{"formula": "double perovskite ReLa2LiO6 (010) surface", "case": "8.5 Å film", "xc": "r2SCAN+rVV10", "remark": "doubtful: differences from other cells or methods may come from unequal k-meshes, smearings or other settings", "maximum local spin moment [Bohr magnetons]": 1.050}
{"formula": "V4CrMn", "sg": "P4/mmm", "case": "(110) surface, 6.1 Å film", "xc": "LDA", "electronic DOS in a window of about ±0.2 eV centered on the Fermi energy [states/eV per atom]": 1.469}
{"formula": "MgYPd4Sn2", "sg": "R-3m", "xc": "PBEsol", "remark": "without LO-TO splitting", "top zone-centre optical mode [cm^-1]": 276}
{"formula": "ordered GaP0.75Sb0.25 (100) surface", "sg": "I-42m", "case": "8.4 Å film", "xc": "optPBE-vdW", "remark": "doubtful: the cells may differ in a second way, such as a distortion that only some of them made, so their differences needn't come from the stated change", "WF [eV]": 4.88}
{"formula": "AgCo3Ir2 (11-20) surface", "sg": "P3m1", "case": "6.6 Å film", "xc": "r2SCAN", "WF [eV]": 4.47}
{"formula": "CuAl2-type iron digermanide", "xc": "r2SCAN", "enthalpy of formation [eV atom⁻¹]": 0.12}
{"formula": "Zn3Ni7 (100) surface", "sg": "C2/m", "case": "12.4 Å film", "xc": "r2SCAN", "remark": "doubtful", "WF [eV]": 4.47}
{"formula": "A15 SnV3", "sg": "Pm-3n", "case": "Ge(Sn), 1 in 8", "xc": "PET-MAD-S 1.6 (machine-learned potential)", "ΔE_sub [eV]": -1.11}
{"formula": "Fe2Pt4Ni3", "sg": "C2/m", "xc": "PET-OMat-S (machine-learned potential)", "enthalpy of formation [eV atom⁻¹]": -0.18}
{"formula": "In2GaAlP4", "sg": "Pc", "case": "neutral In-on-Al antisite, 32-atom cell, from the pure elements", "xc": "mBEEF", "remark": "doubtful: it includes the strain energy of another functional's geometry", "defect formation enthalpy ΔH_f [eV]": 0.83}
{"formula": "TiAsS4", "sg": "P2/m", "case": "sheet, 1 layer", "xc": "LDA", "electronic DOS in a window of about ±0.2 eV centered on the Fermi energy [states/eV per atom]": 0.425}
{"formula": "WNb", "sg": "P4/nmm", "xc": "HSE06", "calculated band gap [eV]": 0.00}
{"formula": "Cd6Se5Te", "sg": "P31m", "case": "(10-10) surface, 19.6 Å film", "xc": "PBEsol", "E_vac − E_CBM [eV]": 4.58}
{"formula": "NbCl3Br", "sg": "C2/m", "case": "Xe(i)^{0}, 30-atom cell", "xc": "r2SCAN+rVV10", "calculated widest gap in the density of states around E_F [eV]": 1.038, "calculated energy gap between occupied and unoccupied states [eV]": 1.038}
{"formula": "ZrSe2Br2", "sg": "P-1", "xc": "LDA", "calculated E_g^dir [eV]": 1.205}
{"formula": "Ca3PdAl3Ge2", "sg": "P-62m", "case": "(10-10) surface, 18.0 Å film", "xc": "HSE06", "WF [eV]": 3.04}
{"formula": "SnSrS3 (11-20) surface", "sg": "R-3", "case": "6.8 Å film", "xc": "r2SCAN", "E_surf [J/m2]": 0.33}
{"formula": "Mg2CaPAs", "sg": "P3m1", "case": "P(As)^{0}, 45-atom cell, from the pure elements", "xc": "PBEsol", "defect formation enthalpy ΔH_f [eV]": -0.08}
{"formula": "Rb2ZrCl4Br2", "sg": "C2/m", "case": "In substituting for Zr, 1 in 4", "xc": "r2SCAN+D3(BJ)", "ΔE_sub [eV]": 5.69}
{"formula": "Al4AgYGe2 (11-20) surface", "sg": "R-3m", "case": "8.4 Å film", "xc": "HSE06", "electronic DOS in a window of about ±0.2 eV centered on the Fermi energy [states/eV per atom]": 0.269}
{"formula": "HfSeTe (001) surface", "sg": "F-43m", "case": "10.9 Å film", "xc": "HSE06", "calculated E_g^dir [eV]": 0.597}
{"formula": "SnMnNa2Se4", "sg": "I-4", "case": "Al(Mn), 1 in 4", "xc": "SOGGA", "remark": "doubtful: it relaxed to a cell whose proportions differ from the given one's by over 8%", "total spin magnetic moment of the cell [Bohr magnetons]": 4.252, "maximum local spin moment [Bohr magnetons]": 4.124}
{"formula": "AgOF", "sg": "C2/m", "xc": "PBEsol", "average volume per atom [Å3/atom]": 14.3}
{"formula": "Al4Cu2Co", "sg": "R-3m", "case": "O(i)^{0}, 28-atom cell, from the pure elements", "xc": "PBEsol", "defect formation enthalpy ΔH_f [eV]": -2.93}
{"formula": "Ga2CdSe2Te2", "sg": "P1", "case": "Pb(Ga) (site 1 of 2), 25% Pb", "xc": "HSE06", "calculated widest gap in the density of states around E_F [eV]": 0.373, "calculated energy gap between occupied and unoccupied states [eV]": 0.000}
{"formula": "CdRb4P2", "sg": "R-3m", "case": "Ge(P), 1 in 8", "xc": "r2SCAN", "calculated widest gap in the density of states around E_F [eV]": 0.404, "calculated energy gap between occupied and unoccupied states [eV]": 0.000}
{"formula": "1T-titanium(IV) telluride", "case": "freestanding sheet, 2 layers", "xc": "LDA", "cleaving energy [J/m2]": 0.34}
{"formula": "InNiLa", "sg": "P31m", "case": "Co(Ni) (6-fold site), 1 in 9", "xc": "r2SCAN", "cell parameter a [Å]": 7.593, "c-axis lattice parameter [Å]": 4.022, "doped-site bond distance d_avg, averaged over the 6 nearest neighbours [Å]": 2.712, "relative change in volume per atom [%]": -0.153}
{"formula": "AlGaAsSb (100) surface", "sg": "Pmm2", "case": "18.8 Å film", "xc": "LDA", "remark": "doubtful: it includes the strain energy of another functional's geometry", "E_surf [J/m2]": 0.74}
{"formula": "Zn3Cu2Ni", "sg": "P-3m1", "case": "Cu(Zn)^{0} (next to 7 Cu and 1 Ni), 36-atom cell, from the pure elements", "xc": "r2SCAN-L", "remark": "doubtful: it includes the strain energy of another functional's geometry", "defect formation enthalpy ΔH_f [eV]": 0.24}
{"formula": "perovskite AlTi3C", "case": "Ta(Ti), 1 in 24", "xc": "r2SCAN+D3(BJ)-ATM+SOC", "electronic DOS in a window of about ±0.4 eV centered on the Fermi energy [states/eV per atom]": 0.649}
{"formula": "K2RuBr6", "sg": "C2/m", "xc": "PBEsol", "enthalpy of formation [eV atom⁻¹]": -1.09}